## monoclinic HfO2 (space group P21/c), Mg on Hf's site next to a vacancy of O, charge +1, spin 1/2, on the O site with 3 Hf at a mean 2.08 Å, about C1 symmetry
hybrid DFT (HSE06) results
remark: this charge is never the stable one
net spin on all the Hf atoms: -0.02 electrons
net spin on all the Mg atoms: 0.00 electrons
net spin on all the O atoms: 1.03 electrons

## hafnium zirconate (space group Pc), interstitial N, spin-1/2 center of approximate C1 symmetry in the -2 charge state, polar o-phase, Hf and Zr ordered on alternate (001) planes
DD-PBE0 on HSE06 geometries results
remark: this charge is never the stable one
net spin on all the Hf atoms: 0.06 electrons
net spin on all the N atoms: 0.64 electrons
net spin on all the O atoms: 0.30 electrons
net spin on all the Zr atoms: 0.01 electrons

## hafnon (hafnium(IV) silicate), P-on-Si substitution, defect charge 0, electron spin 1/2, point symmetry ~C2
hybrid DFT (HSE06) results
remark: this charge is never the stable one
net spin on all the Hf atoms: 0.04 electrons
net spin on all the O atoms: 0.47 electrons
net spin on all the P atoms: 0.48 electrons
net spin on all the Si atoms: 0.01 electrons